low-cristobalite SiO₂(101) (single-silanol coverage: 4.9 nm⁻²), band of the Si-O stretch of OH bonded to Si (mixed with the bend of OH bonded to Si; motion of the slab's own bonds; the higher in wavenumber of 2 such; one mode per cell) at the reacting site before the step O-SiMe3* + SiH2(NEt2)2 → O-SiH2(NEt2)* + SiMe3(NEt2) (earlier: SiMe3(NMe2) binds at O-H and loses NMe2 as HNMe2), 1.6 nm² cell by rev-vdW-DF2 (remark: not checked against measurements) → IR intensity per cell with the field normal to the surface 0.5 km/mol